1. (110) Al₂Ni₃Zn surface (No. 123), slab thickness = 6.1 Å: LDA mean density of states in a window of roughly ±0.2 eV centred on E_F 0.425 states/eV per atom
2. Ag₃Pt, (010) thin film, around 8 Å thick, {110} surface in the parent cubic setting, substitutional Au on the outermost Ag sites: BEEF-vdW WF 5.2 eV
3. ordered Mg₀.₁₂₅Zn₀.₈₇₅S₀.₅Se₀.₅ (No. 1), Hg_Zn center (site 2 of 7), substitution level 1/14: M06-2X calculated largest eigenvalue gap in the neighborhood of the Fermi level 5.107 eV, calculated HOMO-LUMO gap 5.107 eV
4. S₂Ta₃ (No. 139), W_Ta center (10-fold site), substitution level 1/15: r2SCAN+D3(BJ) lattice parameter a 3.303 Å, unit-cell edge length c 15.58 Å, average distance from the impurity site to the 10 nearest atoms 2.785 Å, volume change per atom 0.297 %